First-principles data

| formula | method | remark | bond dissociation energy at 0 K [eV] |
|---|---|---|---|
| dissociation of ZrHCl$_{2}$ into ZrHCl and Cl in the gas phase | PBE0-D3(BJ)//ωB97X-D3(BJ) | not checked against measurements | 5.26 |
| dissociation of gaseous Si(SiH$_{3}$)F$_{3}$ into SiF$_{3}$ and SiH$_{3}$ | CCSD(T)//ωB97X-D3(BJ) | not checked against measurements | 3.56 |
| dissociation of gaseous Ni(CO)(N$_{2}$) into Ni(CO) and N$_{2}$ | ωB97M-V//ωB97X-D3(BJ) | not checked against measurements | 1.02 |
| gas-phase dissociation SbCl2(OMe) → SbCl2 + OCH3 | ωB97M-V//ωB97X-D3(BJ) | not checked against measurements | 3.05 |